Substitutional tantalum on the vanadium site (site 1 of 2) in V2W2S7Se (P1) (1 in 4) was studied in HISS, where its net spin magnetic moment per cell equals 4.1 μ_B and its max. atomic spin moment m_s equals 1.478 μ_B. Within r²SCAN+D3(BJ), a sheet of HfVS2Se2 (Pm) (1 layer) is found to have a ΔE_f of -1.21 eV per atom.